[PET-OMat-S (machine-learned potential)] cubic Co (Fm-3m), H_i⁰ defect, 27-atom supercell, referenced to the pure elements: defect formation energy = 0.10 eV
[MACE-MPA-0 (machine-learned potential)] tetragonal HfZrSi2O8 (I-4m2), V_O⁰ defect (site 2 of 2), 36-atom supercell, referenced to the pure elements: defect formation energy = 5.52 eV
[MACE-MPA-0+D3(BJ) (machine-learned potential)] orthorhombic ordered Hf0.75Ti0.25O2 (C222), V_Hf⁰ defect (site 2 of 2), 36-atom supercell, referenced to the pure elements: defect formation energy = 15.93 eV
[PBE] scheelite-type AgReO4, V_Ag⁰ defect, 48-atom supercell, referenced to the pure elements: defect formation energy = 1.31 eV
[PBE] NbP (I41md), neutral Nb vacancy, 36-atom cell, P-rich (remark: doubtful): defect formation energy = 2.40 eV
[PBE+D3(BJ)] hexagonal La3CuGeSe7 (P6_3), Cu_Se⁰ defect (site 1 of 3), 24-atom supercell, referenced to the pure elements (remark: doubtful: it includes the strain energy of another functional's geometry): defect formation energy = 3.32 eV
[PBE] trigonal ordered WSe1.5Te0.5 (P3m1), Se_Te⁰ defect, 24-atom supercell, referenced to the pure elements (remark: doubtful: it includes the strain energy of another functional's geometry): defect formation energy = -1.11 eV
[r2SCAN] trigonal GeSSe (P-3m1), V_Se⁰ defect, 54-atom supercell, referenced to the pure elements (remark: doubtful: it includes the strain energy of another functional's geometry): defect formation energy = 0.40 eV
[WC] orthorhombic Ta5Ge3 (Fmmm), V_Ge⁰ defect (9-fold site), 32-atom host supercell, Ta-rich regime (remark: doubtful: it includes the strain energy of another functional's geometry): defect formation energy = 1.18 eV
[MACE-MPA-0 (machine-learned potential)] B2 RuAl (Pm-3m), V_Ru⁰ defect, 32-atom host supercell, Al-rich regime: defect formation energy = 0.06 eV
[SevenNet-l3i5+D3(BJ) (machine-learned potential)] alpha-GaN, V_Ga⁰ defect, 36-atom host supercell, N-rich regime: defect formation energy = 6.07 eV
[r²SCAN+SOC] monoclinic ordered GeS0.5Te0.5 (Pm), V_S⁰ defect, 32-atom supercell, referenced to the pure elements (remark: doubtful: it includes the strain energy of another functional's geometry): defect formation energy = 1.53 eV
[PBEsol] orthorhombic AlNbO4 (Pbcn), V_O⁰ defect (next to 1 Al and 2 Nb), 48-atom supercell, referenced to the pure elements: defect formation energy = 6.09 eV
[LAK] monoclinic Na3AlP2 (C2/c), V_Na⁰ defect (6-fold site), 24-atom supercell, referenced to the pure elements (remark: doubtful: it includes the strain energy of another functional's geometry): defect formation energy = 1.93 eV
[LDA] trigonal ordered Mg0.25Zn0.75O (P3m1), O_i⁰ defect, 32-atom supercell, referenced to the pure elements: defect formation energy = 1.39 eV
[LDA] Mg2GeSiO6 (R3), neutral O vacancy (site 2 of 2), 40-atom cell, from the pure elements: defect formation energy = 5.68 eV
[PBE] rhombohedral In5GaAlN7 (R3m), V_N⁰ defect (site 4 of 7), 42-atom supercell, referenced to the pure elements: defect formation energy = 1.33 eV
[PBEsol] ScIrAs (P31m), neutral N interstitial, 27-atom cell, from the pure elements: defect formation energy = 0.21 eV
[PBEsol] 4H-SiC, V_C⁰ defect (site 2 of 2), -0.75% biaxial (0001) strain, 32-atom supercell, C-rich conditions (remark: doubtful: it includes the strain energy of another functional's geometry): defect formation energy = 3.90 eV
[r²SCAN+D3(BJ)] AgNO2 (Imm2), neutral N vacancy, 32-atom cell, from the pure elements: defect formation energy = 1.25 eV
[SevenNet-0 (machine-learned potential)] TaSbO5 (C2/m), neutral Ta-on-Sb antisite, 28-atom cell, from the pure elements: defect formation energy = -5.68 eV
[r²SCAN+SOC] hexagonal ordered Ta0.4Nb0.6N (P-6m2), Nb_Ta⁰ defect, 40-atom supercell, referenced to the pure elements (remark: doubtful: it includes the strain energy of another functional's geometry): defect formation energy = -0.01 eV
[WC] L12 HfRh3, H_i⁰ defect, 32-atom host supercell, Rh-rich regime (remark: doubtful: it includes the strain energy of another functional's geometry): defect formation energy = -0.86 eV
[vdW-DF-cx] ThCr2Si2-type LaCo2P2 (I4/mmm), neutral La vacancy, 25-atom cell, from the pure elements (remark: doubtful: it includes the strain energy of another functional's geometry): defect formation energy = 4.16 eV
[PBE] tetragonal TiHfCN (P4/mmm), V_N⁰ defect, biaxial ε_∥ = +0.5%, (001) plane in the ordered lattice's basis, cell size 32 atoms, μ_i at pure-element values: defect formation energy = 3.46 eV
[PET-OMat-S+D3(BJ) (machine-learned potential)] trigonal ordered AlSe0.25S0.75 (P3m1), V_S⁰ defect (site 2 of 3), 32-atom supercell, referenced to the pure elements: defect formation energy = 3.90 eV
[r2SCAN] rhombohedral ordered Hf0.5Ti0.5C (R-3m), V_Hf⁰ defect, 28-atom supercell, referenced to the pure elements: defect formation energy = 9.31 eV
[rev-vdW-DF2] SnGe3Se2Te2 (R3m), neutral Se vacancy (next to 3 Ge and 3 Sn), 32-atom cell, from the pure elements: defect formation energy = 2.38 eV
[PBEsol] monoclinic Ba2SrHf3O9 (P2/m), V_Ba⁰ defect, 30-atom supercell, referenced to the pure elements: defect formation energy = 8.76 eV
[PBE] triclinic InGaAlAs3 (P1), V_As⁰ defect (site 1 of 6), 24-atom supercell, referenced to the pure elements: defect formation energy = 2.73 eV
[MACE-MPA-0 (machine-learned potential)] HfZrTi2O8 (Pm), neutral O vacancy (site 3 of 8), 24-atom cell, from the pure elements (remark: doubtful): defect formation energy = 5.54 eV
[PBE] trigonal In3GaAl2N6 (P3m1), V_N⁰ defect (next to 4 Al), 36-atom supercell, referenced to the pure elements: defect formation energy = 4.35 eV